r2SCAN+rVV10 gives the etch step (*GeH)(*Si)2SiH + Cl2(g) → (*Si)2SiHCl + *GeHCl (Cl2 breaking the Si-Ge dimer bond) on H/Si0.5Ge0.5(100)-(2×1) at a coverage of one H on each dimer atom (attack on the 2.46 Å bond of Si, initial distances to H, Si, Si and Ge of 1.49, 2.35, 2.36 and 2.46 Å respectively, 1.22 nm² slab cell) (remark: one random arrangement of the alloy; the molecule's second half may instead land elsewhere or escape) a new Si-Cl bond length in the product of 2.06 angstrom and a new Ge-Cl bond length in the product of 2.18 angstrom.

r2SCAN+rVV10 gives the etch step (*O)2SiF2 + Cl2(g) → (*O)SiClF2 + *OCl (Cl2 breaking the Si-O back bond; once the site has reacted with 1 HF) on amorphous SiO2 with 1.4 × 10¹⁴ free OH groups/cm² (Si center, neighbors before reaction F (1.58 Å), F (1.58 Å), O (1.59 Å) and O (1.61 Å), scission of the 1.61 Å bond, 1.45 nm² cell) (remark: one patch of a glass that a learned potential made; one site of one small amorphous model; other bonds change too; the surface is metastable, as it has a lower form) a new Si-Cl bond length in the product of 2.02 angstrom and a new O-Cl bond length in the product of 1.70 angstrom.